DFT results

| compound | symmetry | case | functional | result |
|---|---|---|---|---|
| MgCu2SnOSe3 | Cm | - | r²SCAN | lowest zone-center optical phonon frequency (negative if imaginary) 56.72 cm^-1 |
| Sr$_{3}$Ti$_{2}$PbO$_{9}$ | P$\bar{3}$m1 | - | GGA-PBEsol | lowest zone-center optical phonon frequency (negative if imaginary) -107.2 cm^-1; one-third of the trace of the high-frequency dielectric tensor 5.721; orientationally averaged refractive index in the long-wavelength limit 2.392; birefringence Δn (n$_{e}$ − n$_{o}$) -0.010 |
| Zn$_{2}$Ge | Fm$\bar{3}$m | on the lattice of Zn2Si | LDA | lowest zone-center optical phonon frequency (negative if imaginary) 147.7 cm^-1 |
| ZrTa$_{2}$Pd$_{3}$Zn$_{6}$ | Imm2 | - | r²SCAN | lowest zone-center optical phonon frequency (negative if imaginary) 35.98 cm^-1 |
| HfPtSi | F$\bar{4}$3m | - | r²SCAN | lowest zone-center optical phonon frequency (negative if imaginary) 183.5 cm^-1; lattice thermal conductivity at room temperature, averaged over x, y and z 23.04 W m-1 K-1; isotopically pure lattice thermal conductivity κ$_{pure}$ at room temperature, averaged over x, y and z 23.91 W m-1 K-1 |
| ordered Ba$_{0.75}$Sr$_{0.25}$GaSi | P$\bar{6}$m2 | - | r²SCAN | lowest zone-center optical phonon frequency (negative if imaginary) -45.30 cm^-1 |
| ordered Sr$_{0.5}$Ca$_{0.5}$ZnCl$_{4}$ | I$\bar{4}$ | +3.6% shear strain between [001] and [110] | GGA-PBEsol | lowest zone-center optical phonon frequency (negative if imaginary) 59.06 cm^-1; one-third of the trace of the high-frequency dielectric tensor 3.380; orientationally averaged refractive index in the long-wavelength limit 1.839 |
| Al$_{2}$AsSbO$_{8}$ | Cmmm | - | HSE06 | lowest zone-center optical phonon frequency (negative if imaginary) 174.4 cm^-1 |